Simulation summary

[ωB97M-V//ωB97X-D3(BJ)] gas-phase dissociation GaCl3(NCMe)⁺ → GaCl3 + MeCN⁺, NCMe: acetonitrile (remark: not checked against measurements): dissociation energy at 0 K = 2.86 eV
[ωB97M-V//ωB97X-D3(BJ)] loss of H⁺ from gas-phase BH2(OH)⁺ leaving neutral BH(OH) (remark: not checked against measurements): dissociation energy at 0 K = 6.96 eV
[ωB97M-V//ωB97X-D3(BJ)] gas-phase dissociation AlCl2(Me-amd)⁺ → AlCl(Me-amd)⁺ + Cl, Me-amd: N,N'-dimethylacetamidinato (remark: not checked against measurements): dissociation energy at 0 K = 2.53 eV
[ωB97M-V//ωB97X-D3(BJ)] NbOCl⁻(g) → NbCl⁻(g) + O(g) (remark: not checked against measurements; a ground state's spin is unsure): dissociation energy at 0 K = 8.02 eV
[ωB97M-V//ωB97X-D3(BJ)] the gas-phase dissociation ReI4⁺ → ReI3 + I⁺ (remark: not checked against measurements; includes a large, rough spin-orbit shift): dissociation energy at 0 K = 4.64 eV
[ωB97M-V//ωB97X-D3(BJ)] reaction CaF⁻(g) → Ca(g) + F⁻(g) (remark: not checked against measurements): dissociation energy at 0 K = 3.01 eV
[ωB97M-V//ωB97X-D3(BJ)] gas-phase reaction AlBr⁻ → Al⁻ + Br (remark: not checked against measurements): dissociation energy at 0 K = 4.35 eV
[ωB97M-V//ωB97X-D3(BJ)] gas-phase dissociation Mo(NtBu)2Me2⁺ → Mo(NtBu)Me2 + NtBu⁺ (rearranged) (remark: not checked against measurements; the double hybrid and the other functionals disagree): dissociation energy at 0 K = 3.21 eV
[ωB97M-V//ωB97X-D3(BJ)] the gas-phase dissociation GaMe2(CF3)⁺ → GaMe(CF3)⁺ + CH3 (remark: not checked against measurements): dissociation energy at 0 K = 1.24 eV
[ωB97M-V//ωB97X-D3(BJ)] GeOCl⁻(g) → GeCl⁻(g) + O(g) (remark: not checked against measurements): dissociation energy at 0 K = 6.24 eV
[ωB97M-V//ωB97X-D3(BJ)] rearranged CHClBrI⁺ → CHClBr + I⁺ (gas phase) (remark: not checked against measurements): dissociation energy at 0 K = 2.60 eV
[ωB97M-V//ωB97X-D3(BJ)] the gas-phase dissociation MgCl(SH)⁺ → Mg(SH)⁺ + Cl (remark: not checked against measurements): dissociation energy at 0 K = 2.39 eV
[ωB97M-V//ωB97X-D3(BJ)] NbCl4⁻ + NCO dissociation channel of gas-phase NbCl4(NCO)⁻ (remark: not checked against measurements; far from the other functionals): dissociation energy at 0 K = 3.68 eV
[ωB97M-V//ωB97X-D3(BJ)] gas-phase dissociation InMe2(OPh)⁻ → InMe(OPh) + CH3⁻ (remark: not checked against measurements): dissociation energy at 0 K = 3.59 eV
[ωB97M-V//ωB97X-D3(BJ)] reaction InH2(OH2)⁺(g) → InH(OH2)⁺(g) + H(g) (remark: not checked against measurements): dissociation energy at 0 K = 3.00 eV
[ωB97M-V//ωB97X-D3(BJ)] gas-phase dissociation InF3(py)⁻ → InF2(py) + F⁻, py: pyridine (remark: not checked against measurements): dissociation energy at 0 K = 2.79 eV